Within HSE06 on r2SCAN geometries, an O atom (bonded to 1 In, 1 Ga and 2 Zn; 3.31 Å from the defect) at an O vacancy holding two H (charge 0; as two H on metals; the missing O was bonded to 3 In and 1 Ga; nearest metals Ga at 1.9 Å, In at 2.3 Å, In at 2.4 Å, In at 2.8 Å and In at 3.6 Å) in low-density a-InGaZnO4 model with ρ = 5.53 g·cm⁻³ (remark: such values missed their lab check; a learned potential made the glass; includes a lasting rearrangement of the glass) is found to have a quadrupole coupling C_Q of ¹⁷O of 3.76 MHz.